Simulation summary

r²SCAN run on ZrWSn2Se6S2 (C2/m) finished: theoretical density = 5.634 g/cm3, average distance from each atom to its closest neighbor = 2.563 Å, unit cell dimension a = 13.01 Å, lattice constant b = 7.645 Å, c = 7.378 Å, conventional unit cell angle β = 122.5 deg
r²SCAN run on Ta2Al (Fmmm) finished: theoretical density = 12.53 g/cm3, average distance from each atom to its closest neighbor = 2.794 Å, unit cell dimension a = 3.531 Å, lattice constant b = 4.392 Å, c = 13.29 Å, mean bond length between the Ta site and its 8 nearest neighbours = 2.835 Å [experiment: Ta2Al (P42/mnm): density 12.774 g/cm³ (X-ray)]